Simulation summary

1. clean α-Al2O3(0001), surface Al atom (bonded to 3 O, and to Cl of the adsorbate; 0.4 Å above the adsorbate-free surface's top heavy atom; Al-O 1.69 to 1.84 Å, Al-adsorbate Cl 2.28 Å; one of 2 alike) beside the adsorbed product of the step SiCl3* → SiCl2* + Cl* (earlier: Si2Cl6 dissociates at its bond to SiCl3; SiCl3 = trichlorosilyl), surface concentration Γ = 0.73 nm⁻²: HSE06 ΔSCF on r2SCAN+rVV10 geometries (remark: its lab check passed, but had no case like this; its calibration, in a metal, may not carry over; the product may have lower forms) Al 2p3/2 BE (vs. E_vac of the adsorbate-free surface, one-point calibration to experiment) 79.50 eV